{"compound": "NbN", "space_group": "Fm-3m", "method": "AM05", "mean Fermi velocity [10⁵ m/s]": 9.024}